Simulation summary

pristine monoclinic HfO₂(-111), N atom (in C6H18N3Zr; bonded to 2 C and Zr) of the adsorbed product of the step Zr(NMe2)4 → Zr(NMe2)3* + NMe2*, at a coverage of 0.76/nm² | r2SCAN ΔSCF on r2SCAN+rVV10 geometries (remark: not checked against measurements; the product may have lower forms) | N 1s binding energy shift with respect to N bound to 2 C and one Zr in gas-phase TDMAZr 0.21 eV | N 1s initial-state CLS (vs. N bonded to 2 C and Zr in gas-phase TDMAZr) 1.19 eV | final-state (screening) part of the N 1s shift relative to N bonded to 2 C and Zr in gaseous Zr(NMe2)4 -0.98 eV
0.25 ML O(hcp)/Ru(0001)-(2×2), N atom (in C4H11NSi; bonded to 2 C and Si, and to Ru of the surface) of reacted SiH3(NEt2) (split into C4H11NSi (on O and Ru) and 2 × H (on Ru)), at a coverage of 0.99/nm² | r2SCAN ΔSCF on r2SCAN+rVV10 geometries (remark: not checked against measurements; other products may be lower) | core-level N 1s binding-energy shift (relative to N bonded to 2 C and Si in gaseous SiH3(NEt2), after adding the adsorbate-free surface's work function) -0.22 eV | initial-state part of the N 1s shift (relative to N bonded to 2 C and Si in gaseous SiH3(NEt2), after adding the adsorbate-free surface's work function) 2.50 eV | final-state (screening) part of the N 1s shift (relative to N bonded to 2 C and Si in gaseous SiH3(NEt2), after adding the adsorbate-free surface's work function) -2.72 eV
MIM structure with a monoclinic HfO₂(010) dielectric, TiN(001) electrodes and 7.5 × 10¹⁴ cm⁻² of excess O, N atom (bonded to 4 Ti at 2.02 to 2.17 Å and 1 Al at 2.06 Å; bonded to the added Al; 0.3 Å into the electrode from the electrode's outer plane) at Al on Ti's site (in the electrode's outer plane) in a stack | r2SCAN ΔSCF (remark: atoms' shifts narrowly missed their lab check; one small model of the interface) | ΔEB(N 1s) relative to the same atom in the defect-free system -0.26 eV
(3OH + H₂O)/GaN(0001) with one adsorbate on each top-layer Ga, N atom (in C6H8N, which has no bond to the surface; bonded to 3 H and C; donating 3 H bonds to O) of reacted aniline (turned into C6H8N (with H from the slab, with no bond to the surface)), at a coverage of 0.95/nm² | PBEsol ΔSCF on r2SCAN+rVV10 geometries (remark: not checked against measurements; the slab has an unscreened polarization field; the surface is metastable, as it has a lower form; other products may be lower) | N 1s XPS chemical shift vs. N bonded to 2 H and C in gas-phase aniline (C6H5NH2) 0.08 eV
Si₃N₄ on polar-face GaN, N atom (bonded to 3 Ga at 1.86 to 1.91 Å; 2.9 Å from the defect's centre; 1.0 Å into the GaN from the interface at the N face (000-1) of GaN) at an N vacancy (charge -1; 3.3 Å into the GaN from the interface at the N face (000-1) of GaN) in a stack | PBEsol ΔSCF on HSE06 geometries (remark: atoms' shifts narrowly missed their lab check; one small model of the interface) | N 1s core-level shift relative to the mean binding energy inside defect-free GaN -1.29 eV | initial-state N 1s CLS vs. the mean line of the defect-free GaN interior -1.10 eV | contribution of final-state effects to the nitrogen 1s XPS peak shift from the mean position inside the GaN without the defect -0.19 eV
α-cristobalite SiO2(101) with 4.9 single silanols per nm², N atom (in a molecule with no bond to the surface; bonded to 2 C and Si; accepting an H bond from O) of intact adsorbed SiH3(NEt2), coverage 0.61 per nm² | PBEsol ΔSCF on r2SCAN+rVV10 geometries (remark: not checked against measurements) | core-level N 1s binding-energy shift (relative to N bonded to 2 C and Si in gaseous SiH3(NEt2)) 0.42 eV
Si3N4 on Si(001), N atom (bonded to 3 Si at 1.71 to 1.83 Å; 3.1 Å from the defect's centre; 0.4 Å into the Si from the interface) at an N vacancy with added 2 F (charge +1; 0.2 Å into the Si from the interface) in a stack | PBEsol ΔSCF on HSE06 geometries (remark: atoms' shifts narrowly missed their lab check; one small model of the interface; includes this model's interface dipole) | N 1s chemical shift from the average binding energy in the bulk-like region of the amorphous Si₃N₄ in the absence of the defect 0.12 eV | N 1s binding energy shift due to initial-state effects, relative to the line averaged over the interior of the amorphous Si₃N₄ before the defect is introduced 0.89 eV | final-state contribution to the N 1s core-level shift relative to the mean line inside defect-free amorphous Si₃N₄ -0.77 eV
hydroxylated anatase TiO₂ (001) facet with 4.7 singly coordinated OH groups per nm², N atom (bonded to 2 C and Hf; one of 2 alike) of intact adsorbed HfCp(NMe2)3, at a coverage of 0.78/nm² | r2SCAN ΔSCF on r2SCAN+rVV10 geometries (remark: not checked against measurements; the real surface's full reconstruction is left out; at best metastable, as a reacted form is lower) | N 1s CLS referenced to N bonded to 2 C and Hf in free CpHf(NMe2)3, average of 3 like atoms 0.07 eV | initial-state N 1s binding energy shift vs. N bonded to 2 C and Hf in gas-phase HfCp(NMe2)3, mean of 3 such atoms 1.13 eV | final-state (screening) part of the N 1s shift relative to N bonded to 2 C and Hf in gaseous HfCp(NMe2)3, a mean over 3 such atoms -1.06 eV